Formula; Method; Remark; Migration barrier [eV]
diffusion of the pair of substitutional Co and a vacancy on Ru sites in bulk CsCl-type RuAl; RPBE; not checked against measurements; 2.03